bare Ru(0001), tetrakis(dimethylamido)hafnium adsorbed on a full inhibitor layer of methoxytrimethylsilane (bound by SiMe3(OMe) → SiC4H11O* + ½ H2; 2.5 per nm²), 1.57 nm² cell; transition-state theory on r2SCAN+rVV10 (remark: not checked against measurements; with estimated vibrations); log10 of the rate constant of molecular desorption in s⁻¹ (150 °C) 11.6
SiO2 (amorphous, Si-CH3 surface density 4.1/nm²), Mo(CO)6 adsorbed, 1.45 nm² surface unit cell; transition-state theory on rev-vdW-DF2//r2SCAN+rVV10 (remark: not checked against measurements; one patch of a glass that a learned potential made; the slab may have a lower form); log10 of the rate constant of molecular desorption in s⁻¹ (150 °C) 12.6
clean tungsten (110) surface, tetrakis(dimethylamido)hafnium adsorbed on a full inhibitor layer of butylphosphonic acid (bound by BuPO3H2 → PC4H10O3* + ½ H2; 5.4 per nm²), 1.48 nm² surface unit cell; transition-state theory on optB88-vdW//r2SCAN+rVV10 (remark: not checked against measurements; with estimated vibrations); log10 of the rate constant of molecular desorption in s⁻¹ (150 °C) 8.8; log10 of the rate constant of molecular desorption in s⁻¹ (250 °C) 10.8; log10 of the rate constant of molecular desorption in s⁻¹ (350 °C) 12.1
a-Si3N4 with an areal density of 4.3 per nm² for NH2 and 4.3 per nm² for NH, (cyclopentadienyl)tris(dimethylamido)hafnium adsorbed on a full inhibitor layer of 1,2,4-triazole (bound by triazole + NH2* → C2H2N3* + NH3; 3.4 per nm²), 1.16 nm² surface unit cell; transition-state theory on ωB97M-V//r2SCAN+rVV10 (remark: not checked against measurements; one patch of a glass that a learned potential made; the slab has a lower form; with estimated vibrations); log10 of the rate constant of molecular desorption in s⁻¹ (150 °C) 10.0; log10 of the rate constant of molecular desorption in s⁻¹ (250 °C) 12.1
amorphous Al2O3 with 7.2 OH/nm², full inhibitor layer of N,N-dimethylaniline (bound by PhNMe2 → PhNMe2*), supercell area 1.11 nm², surface density 0.9 molecules per nm²; transition-state theory on optB88-vdW//r2SCAN+rVV10 (remark: r2SCAN+rVV10 missed its lab check on layers' densities and losses; another form might fill its gaps; one patch of a glass that a learned potential made; the slab has a lower form; this layer may not form); log10 of the rate constant of molecular desorption in s⁻¹ (150 °C) 2.6; log10 of the rate constant of molecular desorption in s⁻¹ (250 °C) 5.9; log10 of the rate constant of molecular desorption in s⁻¹ (350 °C) 8.0; log10 of the rate constant of molecular desorption in s⁻¹ (450 °C) 9.5